{"compound": "monoclinic AgHgAsTe3", "space_group": "Cc, No. 9", "method": "r²SCAN", "calculated Eg [eV]": 1.01}
{"compound": "tetragonal Ti2WMoAl12", "space_group": "I4/mmm, No. 139", "method": "EAM (force field)", "remark": "doubtful: it relaxed to a cell whose proportions differ from the given one's by over 8%", "Voigt–Reuss–Hill shear modulus [GPa]": 24.17, "Hill-averaged Young's modulus [GPa]": 64.55, "C11 [GPa]": 107.6, "C12 [GPa]": 41.75, "C13 [GPa]": 52.59, "C33 [GPa]": 80.80}